First-principles data

r2SCAN gives NiPt3Ag2 (P-3m1) a bare Drude plasma energy of 6.85 eV, an unscreened plasma energy (minimum over polarisation directions) of 5.50 eV, a lowest plasmon excitation energy of 22.32 eV, a −Re(ε)/Im(ε) at a wavelength of 633 nm of 0.76, an αs (opaque sample) of 29 % and a fraction of daylight transmitted by a 10-nm-thick film of 29 %.
r2SCAN predicts that the Nb-Co compound Nb5Co (#65) has a bare Drude plasma energy of 5.84 eV, an unscreened plasma energy (minimum over polarisation directions) of 5.43 eV, a lowest plasmon excitation energy of 13.39 eV, a −Re(ε)/Im(ε) at a wavelength of 633 nm of 0.28, an αs (opaque sample) of 32 % and a fraction of daylight transmitted by a 10-nm-thick film of 16 %.
r2SCAN predicts that the Mg-Au-Ga compound Mg4Au2Ga5 (#10) has a bare Drude plasma energy of 6.42 eV, an unscreened plasma energy (minimum over polarisation directions) of 5.50 eV, a lowest plasmon excitation energy of 11.81 eV, a −Re(ε)/Im(ε) at a wavelength of 633 nm of 1.2, an αs (opaque sample) of 19 % and a fraction of daylight transmitted by a 10-nm-thick film of 17 %.
r2SCAN predicts that ZrCu2Zn9 (I41/amd) has a bare Drude plasma energy of 3.71 eV, an unscreened plasma energy (minimum over polarisation directions) of 3.60 eV, a lowest plasmon excitation energy of 13.04 eV, a −Re(ε)/Im(ε) at a wavelength of 633 nm of 0.01, an αs (opaque sample) of 39 % and a fraction of daylight transmitted by a 10-nm-thick film of 17 %.
r2SCAN predicts that Y4AlSeS2 (#10) has a bare Drude plasma energy of 3.43 eV, an unscreened plasma energy (minimum over polarisation directions) of 3.01 eV, a lowest plasmon excitation energy of 12.49 eV, a −Re(ε)/Im(ε) at a wavelength of 633 nm of 0.10, an αs (opaque sample) of 52 % and a fraction of daylight transmitted by a 10-nm-thick film of 44 %.
r2SCAN predicts that YRhZn2 (Cmcm) has a bare Drude plasma energy of 4.46 eV, an unscreened plasma energy (minimum over polarisation directions) of 2.74 eV, a lowest plasmon excitation energy of 13.00 eV, a −Re(ε)/Im(ε) at a wavelength of 633 nm of 0.58, an αs (opaque sample) of 35 % and a fraction of daylight transmitted by a 10-nm-thick film of 31 %.
r2SCAN predicts that the lanthanum scandium silicide La2ScSi2 (#127) has a bare Drude plasma energy of 2.18 eV, an unscreened plasma energy (minimum over polarisation directions) of 2.04 eV, a lowest plasmon excitation energy of 13.41 eV, an αs (opaque sample) of 50 %, a fraction of daylight transmitted by a 10-nm-thick film of 27 % and a width of the energy range where the principal components of Re ε differ in sign of 0.00 eV.
r2SCAN gives the Sr-Rh-Ga compound SrRhGa2 (#166) a bare Drude plasma energy of 4.94 eV, an unscreened plasma energy (minimum over polarisation directions) of 1.63 eV, a lowest plasmon excitation energy of 12.84 eV, a −Re(ε)/Im(ε) at a wavelength of 633 nm of 0.45, an αs (opaque sample) of 42 % and a fraction of daylight transmitted by a 10-nm-thick film of 42 %.
r2SCAN gives the Y-Ag-Al compound YAg7Al5 (#44) a bare Drude plasma energy of 4.05 eV, an unscreened plasma energy (minimum over polarisation directions) of 3.89 eV, a lowest plasmon excitation energy of 11.61 eV, a −Re(ε)/Im(ε) at a wavelength of 633 nm of 0.24, an αs (opaque sample) of 34 % and a fraction of daylight transmitted by a 10-nm-thick film of 20 %.
r2SCAN gives the cobalt palladium sulfide CoPd2S4 (#74) a bare Drude plasma energy of 2.75 eV, an unscreened plasma energy (minimum over polarisation directions) of 2.56 eV, a lowest plasmon excitation energy of 21.14 eV, an αs (opaque sample) of 49 %, a fraction of daylight transmitted by a 10-nm-thick film of 26 % and a width of the energy range where the principal components of Re ε differ in sign of 0.00 eV.
r2SCAN predicts that the lanthanum zinc silicide La3Zn4Si4 (#71) has a bare Drude plasma energy of 2.78 eV, an unscreened plasma energy (minimum over polarisation directions) of 2.61 eV, a lowest plasmon excitation energy of 13.88 eV, an αs (opaque sample) of 48 %, a fraction of daylight transmitted by a 10-nm-thick film of 22 % and a width of the energy range where the principal components of Re ε differ in sign of 0.00 eV.
r2SCAN gives Sc4AuC2P (P-6m2) a bare Drude plasma energy of 2.68 eV, an unscreened plasma energy (minimum over polarisation directions) of 0.49 eV, a lowest plasmon excitation energy of 12.55 eV, an αs (opaque sample) of 51 %, a fraction of daylight transmitted by a 10-nm-thick film of 18 % and a width of the energy range where the principal components of Re ε differ in sign of 0.04 eV.
r2SCAN predicts that TiRh6Ge (P4/mmm) has a bare Drude plasma energy of 4.43 eV, an unscreened plasma energy (minimum over polarisation directions) of 4.25 eV, a lowest plasmon excitation energy of 23.19 eV, a −Re(ε)/Im(ε) at a wavelength of 633 nm of 0.02, an αs (opaque sample) of 33 % and a fraction of daylight transmitted by a 10-nm-thick film of 9 %.
r2SCAN predicts that the La-Mg-Rh compound LaMgRh (#62) has a bare Drude plasma energy of 2.52 eV, an unscreened plasma energy (minimum over polarisation directions) of 1.91 eV, a lowest plasmon excitation energy of 11.93 eV, an αs (opaque sample) of 41 %, a fraction of daylight transmitted by a 10-nm-thick film of 23 % and a width of the energy range where the principal components of Re ε differ in sign of 0.00 eV.
r2SCAN predicts that the Y-Ag-Au-Zn compound Y2AgAu3Zn4 (#115) has a bare Drude plasma energy of 5.50 eV, an unscreened plasma energy (minimum over polarisation directions) of 4.25 eV, a lowest plasmon excitation energy of 10.64 eV, a −Re(ε)/Im(ε) at a wavelength of 633 nm of 1.6, an αs (opaque sample) of 27 % and a fraction of daylight transmitted by a 10-nm-thick film of 44 %.
r2SCAN gives the Mn-Pd compound MnPd3 (#225) a bare Drude plasma energy of 3.08 eV, a lowest plasmon excitation energy of 7.86 eV, a −Re(ε)/Im(ε) at a wavelength of 633 nm of 0.20, an αs (opaque sample) of 37 %, a fraction of daylight transmitted by a 10-nm-thick film of 20 % and a mean imaginary dielectric constant ε₂ due to interband transitions at wavelengths of 800 to 2500 nm of 45.
r2SCAN gives the Mg-Rh-Au compound Mg6RhAu2 (#164) a bare Drude plasma energy of 6.30 eV, an unscreened plasma energy (minimum over polarisation directions) of 5.93 eV, a lowest plasmon excitation energy of 10.79 eV, a −Re(ε)/Im(ε) at a wavelength of 633 nm of 0.69, an αs (opaque sample) of 26 % and a fraction of daylight transmitted by a 10-nm-thick film of 23 %.
r2SCAN gives YbPt2Si (Pnma) a bare Drude plasma energy of 1.79 eV, an unscreened plasma energy (minimum over polarisation directions) of 1.33 eV, an αs (opaque sample) of 46 %, a fraction of daylight transmitted by a 10-nm-thick film of 26 % and a mean imaginary dielectric constant ε₂ due to interband transitions at wavelengths of 800 to 2500 nm of 34.
r2SCAN gives MgNi2RhN (P4/mmm) a bare Drude plasma energy of 4.20 eV, an unscreened plasma energy (minimum over polarisation directions) of 3.95 eV, a lowest plasmon excitation energy of 13.13 eV, a −Re(ε)/Im(ε) at a wavelength of 633 nm of 0.08, an αs (opaque sample) of 46 % and a fraction of daylight transmitted by a 10-nm-thick film of 38 %.
r2SCAN gives ordered Hf2.5Zr0.5N2 (#12) a bare Drude plasma energy of 3.60 eV, an unscreened plasma energy (minimum over polarisation directions) of 2.70 eV, a lowest plasmon excitation energy of 17.82 eV, a −Re(ε)/Im(ε) at a wavelength of 633 nm of 0.01, an αs (opaque sample) of 43 % and a fraction of daylight transmitted by a 10-nm-thick film of 25 %.
r2SCAN predicts that the Pd-Pt-Bi compound Pd6PtBi2 (#12) has a bare Drude plasma energy of 3.92 eV, an unscreened plasma energy (minimum over polarisation directions) of 3.46 eV, a −Re(ε)/Im(ε) at a wavelength of 633 nm of 0.30, an αs (opaque sample) of 36 %, a fraction of daylight transmitted by a 10-nm-thick film of 23 % and a width of the energy range where the principal components of Re ε differ in sign of 0.00 eV.
r2SCAN predicts that Ti2RuZn (P4/mmm) has a bare Drude plasma energy of 3.29 eV, an unscreened plasma energy (minimum over polarisation directions) of 3.04 eV, a lowest plasmon excitation energy of 14.76 eV, an αs (opaque sample) of 43 %, a fraction of daylight transmitted by a 10-nm-thick film of 14 % and a width of the energy range where the principal components of Re ε differ in sign of 0.00 eV.
r2SCAN gives TaNbSi2As2 (#99) a bare Drude plasma energy of 2.47 eV, a lowest plasmon excitation energy of 20.50 eV, an αs (opaque sample) of 51 %, a fraction of daylight transmitted by a 10-nm-thick film of 21 %, a width of the energy range where the principal components of Re ε differ in sign of 0.00 eV and a mean imaginary dielectric constant ε₂ due to interband transitions at wavelengths of 800 to 2500 nm of 19.
r2SCAN gives Ba3Ge2Si2 (#12) a bare Drude plasma energy of 2.26 eV, an unscreened plasma energy (minimum over polarisation directions) of 1.34 eV, a lowest plasmon excitation energy of 10.94 eV, an αs (opaque sample) of 56 %, a fraction of daylight transmitted by a 10-nm-thick film of 42 % and a width of the energy range where the principal components of Re ε differ in sign of 0.00 eV.
r2SCAN gives Sr3Ag2Ge3 (Cmcm) a bare Drude plasma energy of 2.69 eV, an unscreened plasma energy (minimum over polarisation directions) of 1.56 eV, a lowest plasmon excitation energy of 12.16 eV, an αs (opaque sample) of 56 %, a fraction of daylight transmitted by a 10-nm-thick film of 28 % and a width of the energy range where the principal components of Re ε differ in sign of 0.00 eV.
r2SCAN gives Zr2RhPd (Pmc21) a bare Drude plasma energy of 3.02 eV, an unscreened plasma energy (minimum over polarisation directions) of 2.75 eV, a lowest plasmon excitation energy of 14.41 eV, an αs (opaque sample) of 44 %, a fraction of daylight transmitted by a 10-nm-thick film of 24 % and a width of the energy range where the principal components of Re ε differ in sign of 0.00 eV.
r2SCAN predicts that the Ca-Pt-Zn compound CaPtZn2 (#63) has a bare Drude plasma energy of 4.87 eV, an unscreened plasma energy (minimum over polarisation directions) of 3.28 eV, a lowest plasmon excitation energy of 10.71 eV, a −Re(ε)/Im(ε) at a wavelength of 633 nm of 0.73, an αs (opaque sample) of 33 % and a fraction of daylight transmitted by a 10-nm-thick film of 29 %.
r2SCAN predicts that the Fe-Ni-Rh compound Fe5NiRh2 (#139) has a bare Drude plasma energy of 4.91 eV, an unscreened plasma energy (minimum over polarisation directions) of 4.83 eV, an αs (opaque sample) of 38 %, a fraction of daylight transmitted by a 10-nm-thick film of 19 %, a width of the energy range where the principal components of Re ε differ in sign of 0.00 eV and a mean imaginary dielectric constant ε₂ due to interband transitions at wavelengths of 800 to 2500 nm of 37.
r2SCAN predicts that the Ca-Pd-In compound Ca3Pd4In2 (#12) has a bare Drude plasma energy of 5.02 eV, an unscreened plasma energy (minimum over polarisation directions) of 3.63 eV, a lowest plasmon excitation energy of 10.34 eV, a −Re(ε)/Im(ε) at a wavelength of 633 nm of 0.66, an αs (opaque sample) of 35 % and a fraction of daylight transmitted by a 10-nm-thick film of 47 %.
r2SCAN gives the Y-Mg-In compound YMg2In (#216) a bare Drude plasma energy of 3.35 eV, a lowest plasmon excitation energy of 11.63 eV, an αs (opaque sample) of 38 %, a fraction of daylight transmitted by a 10-nm-thick film of 14 % and a mean imaginary dielectric constant ε₂ due to interband transitions at wavelengths of 800 to 2500 nm of 47.
r2SCAN gives the Ag-Zn-Ga compound Ag4ZnGa4 (#139) a bare Drude plasma energy of 6.72 eV, an unscreened plasma energy (minimum over polarisation directions) of 5.88 eV, a lowest plasmon excitation energy of 11.70 eV, a −Re(ε)/Im(ε) at a wavelength of 633 nm of 1.3, an αs (opaque sample) of 19 % and a fraction of daylight transmitted by a 10-nm-thick film of 15 %.
r2SCAN predicts that the Pd-Zn-In compound Pd2ZnIn (#123) has a bare Drude plasma energy of 7.20 eV, an unscreened plasma energy (minimum over polarisation directions) of 6.91 eV, a lowest plasmon excitation energy of 11.45 eV, a −Re(ε)/Im(ε) at a wavelength of 633 nm of 0.81, an αs (opaque sample) of 29 % and a fraction of daylight transmitted by a 10-nm-thick film of 50 %.